First-principles data

According to MS2, Al4CuPd2 (P4/mmm) has a calculated energy gap of 0.00 eV.
At the HSE06 hybrid DFT level, Co4Pt3Ni (C222) (remark: doubtful: the cell isn't fully relaxed) shows a calculated energy gap of 0.00 eV.
According to HSE06 hybrid DFT, HfCs2Br5I (I4mm) (uniaxially strained by +2% along [110], zero transverse strain) has a calculated energy gap of 3.80 eV.
At the PBE0 level, BiAuSr2 (Fm-3m) shows a calculated energy gap of 1.15 eV.
At the r2SCAN+SOC level, CoFe2Ge (P4/mmm) shows a calculated energy gap of 0.00 eV.
At the SCAN+rVV10 level, Th4N4Cl3F (Cm) shows a calculated energy gap of 2.38 eV.
At the DFT (PBEsol) level, LiCuAl2S4 (I-4) (on the lattice of LiCuAl2Se4) shows a calculated energy gap of 1.63 eV.
According to HSE12s, CdLa3O (Pm-3m) (-1% uniaxial strain along [110]) has a calculated energy gap of 0.00 eV.
According to HISS, SnCu2S3 (Imm2) (+1% biaxial strain parallel to (001)) (remark: doubtful) has a calculated energy gap of 1.12 eV.
According to PBE0, tetragonal zircon VBiO4 (-0.8% axial strain in the [100] direction) has a calculated energy gap of 4.55 eV.
According to HSE06 hybrid DFT, CdAu4Ni (P4/mmm) has a calculated energy gap of 0.00 eV.
At the DFT (PBEsol) level, SnPt10Ge (P-1) shows a calculated energy gap of 0.00 eV.
At the RS-DDH level, Zn3HgSeTe3 (Pmm2) shows a calculated energy gap of 1.11 eV.
According to r2SCAN meta-GGA, ZrHfO4 (I-4m2) has a calculated energy gap of 4.62 eV.
According to DD-RSH-CAM, C (Fd-3m) (-0.5% uniaxial strain along [110]) has a calculated energy gap of 5.61 eV. Experimentally, unstrained C (diamond, Fd-3m) has a band gap of 5.5 eV (298 K).
At the HSE06 hybrid DFT level, InGa2BAs4 (Cm) shows a calculated energy gap of 0.58 eV.